DFT results

substitutional Si–V_Al pair diffusion along the Σ3 (112)[1-10] symmetric tilt grain boundary in CsCl-type RhAl by RPBE (remark: not checked against measurements) -> segregation energy from the same defect in bulk RhAl (negative if bound) 0.03 eV